Calculated properties

crystal, symmetry, system, functional, remark, result
CdI2-type hafnium ditelluride, -, "Al atom occupying a Hf lattice site, 1 out of 9", r2SCAN+rVV10, -, ΔE_sub 2.2 eV
ZnTiN2, I-42d, "neutral Ti-on-Zn antisite, 40-atom cell, from the pure elements", r2SCAN, -, formation enthalpy -1.4 eV
monoclinic TiZrHfS6, "Cm, no. 8", "2D sheet, 1L", HSE12s, -, computed bandgap energy 1.6 eV
La2NiZnO6, R-3, "(11-20) surface, 11.0 Å film", PBEsol, -, electron affinity (EA) 5.6 eV
orthorhombic GaMnB, "Cmmm, no. 65", "(110) face, film thickness 11.1 Å", HISS, doubtful: it includes the strain energy of another functional's geometry, surface energy -0.9 J/m2
Ta2AlC, R3m, "(11-20) surface, 9.2 Å film", PBEsol, -, WF 3.8 eV
Al5P3As2, C2, "(100) surface, 13.2 Å film", r2SCAN, -, electron affinity (EA) 4.7 eV
rhombohedral Hg3CdSn4Se8, "R3m, no. 160", -, HSE06+D3, -, mean atomic volume 31 Å^3/atom
triclinic Pt3Na3K3SbTe5, "P1, no. 1", widely separated impurity pair, r2SCAN+rVV10, -, total spin magnetic moment of the cell 2 μB; largest atomic spin magnetic moment 0.241 μB
cubic PbHgNaSb, "F-43m, no. 216", "Bi atom occupying a Pb lattice site, doped with 25% bismuth", PBEsol, "doubtful: the moment doesn't fit the electron count, so bands are partly filled on this k-mesh", total spin magnetic moment of the cell 0.769 μB; largest atomic spin magnetic moment 0.058 μB
triclinic MoNbTi2Se8, "P1, no. 1", "Sb atom occupying a Se lattice site (site 1 of 4), 1 out of 32", PET-OMAD-S (machine-learned potential), doubtful: it includes the strain energy of another functional's geometry, ΔE_sub 1.5 eV
La2Ir2Cu, C2/m, "Ba substituting for La, 1 in 12", r2SCAN+SOC, -, DOS within ~0.4 eV of EF 0.571 states/eV per atom
triclinic Zr4Hf3CN6, "P1, no. 1", "neutral missing N atom (site 1 of 6), supercell size: 28 atoms", HSE12s+SOC, -, DOS within ~0.4 eV of EF 0.269 states/eV per atom
monoclinic Zn2CuRu, "C2/m, no. 12", "neutral missing Ru atom, supercell size: 36 atoms", r2SCAN+rVV10, -, DOS within ~0.4 eV of EF 0.468 states/eV per atom
cubic SnCo2Mn, "Fm-3m, no. 225", "Ge atom occupying a Co lattice site, doped with 12.5% germanium", PBEsol, -, DOS within ~0.4 eV of EF 0.492 states/eV per atom; spin polarisation in the vicinity of the Fermi level 2.32 %; total spin magnetic moment of the cell 20.39 μB; largest atomic spin magnetic moment 3.260 μB
tetragonal SnRh2Y3, "P4/mmm, no. 123", "(110) face, film thickness 9.5 Å", HISS, -, DOS within ~0.2 eV of EF 0.585 states/eV per atom
tetragonal Mo4Ta, "I4/mmm, no. 139", "Mn atom occupying a Mo lattice site (8-fold site), 1 out of 20", LDA, -, DOS within ~0.4 eV of EF 0.625 states/eV per atom; spin polarisation in the vicinity of the Fermi level 9.97 %; total spin magnetic moment of the cell 0.728 μB; largest atomic spin magnetic moment 1.040 μB
hexagonal Ir2Mg4GeSi, "P-6m2, no. 187", -, r2SCAN, -, unit-cell parameter a 4.218 Å; length of lattice vector c 8.797 Å
tetragonal Sn3GaPt12, "P4/mmm, no. 123", "neutral Sn on the Pt site (site 2 of 5), 32-atom supercell, referenced to the pure elements", PBEsol, -, formation enthalpy 2.4 eV
rhombohedral RhAcH6, "R-3m, no. 166", "Ti atom occupying a Rh lattice site, 1 out of 4", DD-r2SCANH, -, computed occupied-unoccupied gap 2.140 eV; total spin magnetic moment of the cell 1 μB; largest atomic spin magnetic moment 0.786 μB
orthorhombic FeK2C4O4, "Fddd, no. 70", "Re atom occupying a Fe lattice site, 1 out of 4", r2SCAN, -, unit-cell parameter a 5.575 Å; lattice constant b 11.51 Å; length of lattice vector c 23.29 Å; average distance from the dopant site to its 4 nearest neighbors 1.910 Å; ΔV_atom/V_atom 2.124 %
orthorhombic Al3Ni3Fe2, "Amm2, no. 38", -, EAM (force field), -, B0 99 GPa
tetragonal Zn5Ag4, "I4/mmm, no. 139", "(100) face, film thickness 8.2 Å", r2SCAN, -, surface energy 1.1 J/m2
trigonal TlScGeBr6, "P312, no. 149", "(11-20) face, film thickness 7.0 Å", HSE06, -, ionisation energy 7.3 eV